First-principles data

At the DFT (PBEsol) level, BaLaTeS in No. 12 shows a bulk elastic modulus of 52 GPa.